Computed values

HISS gives interstitial O in non-crystalline In-Ga oxide of metal ratio In:Ga = 1:1 (EF = E_CBM, μ_O = ½E(O2), peroxide site, bond lengths at q = 0: O(1)–Ga 1.90 Å, O(1)–In 2.43 Å, O(2)–In 2.12 and 2.14 Å) (remark: a learned potential made the glass; not checked against measurements, and a related check on crystals missed; a single hole may be bound too weakly; one site in one model) a formation energy in charge state -1 of 0.45 eV.